DFT results

DD-RSH-CAM gives a S-on-C substitution in 4H-SiC (substitutional site 2b, coordination number 4 with Si ligands, mean bond length at the site 1.88 Å) (remark: this charge state isn't settled) a closest sulfur–silicon distance, charge state 0 of 2.16 Å and an off-center distance of the S dopant, charge state 0 of 0.07 Å.

DD-RSH-CAM predicts that a S-on-N substitution in Si$_{2}$ON$_{2}$ in Cmc2$_{1}$ has a closest sulfur–silicon distance, charge state +1 of 2.10 Å, an off-center distance of the S dopant, charge state +1 of 0.68 Å, a closest sulfur–silicon distance, charge state -1 of 2.05 Å, an off-center distance of the S dopant, charge state -1 of 1.89 Å, a closest sulfur–silicon distance, charge state -3 of 2.26 Å and an off-center distance of the S dopant, charge state -3 of 2.11 Å.